First-principles data

- C18H20Cu2I2N2O4S2 in P-1: r2SCAN+rVV10 nearest neighbours (Cu–I) 2.64 Å